Simulation summary

formula	space group	system	functional	remark	result	lab value
hafnium nickel silicide HfNi2Si2	I4/mmm	As_Si center, 1 of 18 replaced	PBEsol	-	energy of substitution 0.69 eV	-
HfTi3Al2 intermetallic	P-3m1	Nb_Hf center, 1 of 6 replaced	HSE06	-	near-Fermi-level density of states (DOS, window half-width ≈ 0.4 eV) 0.690 states/eV per atom	-
MgLa2Y	P4mm	(110) surface, 10.4 Å film	HSE06	-	vacuum work function 2.99 eV	-
magnesium titanium oxide MgTiO3	P-1	(100) surface, 20.1 Å slab	HISS	-	calculated minimum vertical band gap 6.054 eV	bulk MgTiO3 (R-3): band gap = 3.7 eV (298 K)
beryllium zinc selenide BeZn3Se4	R3m	Sb_Se center (site 4 of 4), 1 of 16 replaced	PBEsol	-	energy of substitution 2.63 eV	-
hafnium zirconium tantalum selenide HfZrTaSe6	-	neutral Ta_Hf center in a sheet, 36-atom simulation cell	LDA	-	near-Fermi-level density of states (DOS, window half-width ≈ 0.4 eV) 0.355 states/eV per atom	-
Ti2MoGe2Si4	C222	-	PBEsol	-	formation energy -0.56 eV/atom	-
Ba6NO3F2	C2/m	-	SevenNet-0 (machine-learned potential)	-	compression modulus 51 GPa	-
Co6Pd intermetallic	P-3m1	-	HSEsol	-	near-Fermi-level density of states (DOS, window half-width ≈ 0.4 eV) 0.234 states/eV per atom; degree of spin polarisation around E_F -7.40 %; maximum atom-resolved spin moment 2.269 μB	-
WMo3S4Te4	Cm	Sb_Te center (site 4 of 4), 1 of 16 replaced	rVV10	-	calculated width of the largest electronic gap close to E_F 0.263 eV; calculated ε(lowest unoccupied) − ε(highest occupied) 0.000 eV	-
NbPtS2TeSe	P1	-	r2SCAN+D3(BJ)	-	V/N 21.8 Å³/atom	-
MgSc4PtCu2 intermetallic	R-3m	(10-10) surface, 4.0 Å slab	r2SCAN+D3(BJ)-ATM	-	near-Fermi-level density of states (DOS, window half-width ≈ 0.2 eV) 1.150 states/eV per atom	-
Sn2GeSi(010) surface	P21/m	4.3 Å thick hydrogen-passivated film	vdW-DF2	-	calculated minimum vertical band gap 1.997 eV	-
scandium titanium nitride ScTiN	Pnma	neutral Sc_Ti center, 24-atom simulation cell	PBEsol	-	near-Fermi-level density of states (DOS, window half-width ≈ 0.4 eV) 0.780 states/eV per atom	-
ZrNi3Ge2Si2	Pm	neutral Ni_Zr center, relative to the pure elements, supercell of 32 atoms	r2SCAN	-	E_f 2.36 eV	-
cadmium oxide CdO	Pm-3n	(001) surface, 11.4 Å slab	r2SCAN	-	specific surface energy 0.94 J m⁻²	CdO (Fm-3m): mean surface energy = 0.5 J/m² (rough surface enthalpy from heat of dissolution of powder, heat of solution calorimetry)
Mg2Cu intermetallic	Fddd	neutral Cu_Mg center (site 2 of 2), 36-site supercell, μ_Cu at the Cu-rich limit	BLYP	doubtful: it includes the strain energy of another functional's geometry	E_f 0.00 eV	-
Ga4P2AsSb	P2221	Te_As center, 1 of 4 replaced	r2SCAN	doubtful	energy of substitution 1.20 eV	-
scandium zirconium silicide ScZrSi	P4/nmm	neutral Sc_Zr center, relative to the pure elements, supercell of 24 atoms	vdW-DF3-opt1	-	E_f 0.01 eV	-
ruthenium iridium oxide RuIrO4	Cmmm	Cl_O center (next to 2 Ir and 1 Ru), 1 of 16 replaced	r2SCAN+D3(BJ)-ATM	-	energy of substitution 2.78 eV	-
Ag2GaS3	Cc	(010) surface, 17.9 Å film	PET-OMat-S (machine-learned potential)	-	specific surface energy 0.35 J m⁻²	-
hafnium tantalum niobium carbide Hf3Ta4NbC8	Cm	N_C center (site 2 of 8), 1 of 24 replaced	HSE12	-	near-Fermi-level density of states (DOS, window half-width ≈ 0.4 eV) 0.218 states/eV per atom	-
Ta2Mo2CN	P-3m1	-	PBEsol	-	softest optical mode frequency at q = 0 (negative if unstable) 68.19 cm-1	-
AcBr2I	Cmcm	neutral V_Br center, 24-atom simulation cell	r2SCAN+D3(BJ)	-	calculated width of the largest electronic gap close to E_F 2.601 eV; calculated ε(lowest unoccupied) − ε(highest occupied) 0.575 eV	-